Simulation summary

When the reaction I* + H* → HI(g) (recombinative desorption) at two bonded surface atoms (Ge-I and Ge-H) on otherwise H-covered Ge(110) (1.36 nm² cell) is calculated with rev-vdW-DF2//r²SCAN+rVV10 (remark: r2SCAN+rVV10 missed its lab check on barriers), the E_act is 1.67 eV, the backward barrier from the adsorbed products is 0.04 eV and the overall reaction barrier, maximum energy rise from any state to a subsequent state, including product desorption is 1.96 eV.
We ran RPBE//r²SCAN+rVV10 on the etch step (*O)2Si(OH)2 + H2O(g) → (*O)Si(OH)3 + *OH (H2O breaking the Si-O back bond, with a neighbouring group of the surface as the proton's relay; once the site has reacted with 1 H2O) on α-quartz SiO2(10-10) at 7.6 vicinal silanol groups/nm² (simulation box with 1.31 nm² in-plane area) (remark: r2SCAN+rVV10 missed its lab check on barriers; a higher saddle may lie on the way) and found that its barrier height ΔE‡ above the adsorbed pre-reaction complex is 1.88 eV, its transition state energy ETS referenced to the free reactants is 1.55 eV and its reverse barrier height is 1.23 eV.
When the etch step CF4(g) → CF3 (on 1 Si) + F (on 1 Si), with the surface's Si-Si parted (CF4 breaking its C-F bond) on bare silicon (111) surface, 2×2 adatom–rest-atom reconstruction (periodic surface cell, 1.54 nm² in area) is calculated with RPBE//r²SCAN+rVV10 (remark: not checked against measurements; a spin crossing wasn't calculated), the barrier height measured from the adsorbed state is 1.56 eV, the apparent activation barrier relative to the separated reactants is 1.69 eV, the activation energy of the reverse reaction is 3.10 eV and the max_(i<j) (Ej − Ei) along the reaction path is 1.69 eV.
We ran rev-vdW-DF2//r²SCAN+rVV10 on the reaction O-H* + Cu(acac)2 → O-Cu(acac)* + Hacac (first ligand exchange) on hydroxylated α-Al2O3(0001) with 15.3 bridging OH/nm² (slab model with a 1.37 nm² lateral cell) (remark: r2SCAN+rVV10 missed its lab check on barriers; a lower path may exist; the saddle may be that of another motion) and found that its ΔE‡ (from the adsorbed state) is 1.62 eV, its relative energy of the transition state (zero = separated reactants) is 0.00 eV, its backward barrier from the adsorbed products is 0.38 eV and its overall reaction barrier, maximum energy rise from any state to a subsequent state, including product desorption is 2.06 eV.